DFT results

Task: estimate the ωB97X-D3(BJ) result for gaseous AlMe2(tBu)⁻ (doublet, anion of: (tert-butyl)dimethylaluminium) (remark: the ion is at best metastable).
Answer: net Hirshfeld charge on the Al atom 0.11 e, Hirshfeld charge q(CH3) of each methyl ligand -0.34 e, Hirshfeld charge of the tBu ligand -0.42 e, spin population (Hirshfeld) of the aluminum atom 0.72, Hirshfeld spin population of each methyl group bound to the central atom 0.08 and Hirshfeld spin population on the tert-butyl ligand 0.12

Task: estimate the r2SCAN+rVV10 result for rutile-phase TiO2 ((100) film at -3% biaxial strain, space group Pnnm) (remark: not checked against measurements).
Answer: calculated VBM–CBM gap 2.5 eV

Q: What does r2SCAN+rVV10//rev-vdW-DF2 give for an adlayer of atomic F on N-terminated ε-TaN(10-11) (1.12 nm² cell) (remark: not checked against measurements; the surface itself rearranges; at best metastable in rev-vdW-DF2; lies above a mixture of thinner and denser layers in rev-vdW-DF2; may be far too high, as forms that rebuild the surface were set aside)?
A: The mean formation energy per adsorbate at 18.8 per nm², against F2(g) is -3.85 eV.

Q: What does optB88-vdW//rev-vdW-DF2 give for the reaction O2* → 2 O* on Ru(0001) precovered with 2.5 acac per nm² (1.59 nm² cell, acac: acetylacetonate) (remark: the same calculation in rev-vdW-DF2 missed its lab check on clean surfaces' barriers; the barrier may be far too high, as the top wasn't joined to the reactant; no saddle, as the path falls straight to the products)?
A: The maximum energy along the proposed path relative to the separately adsorbed products is 3.76 eV.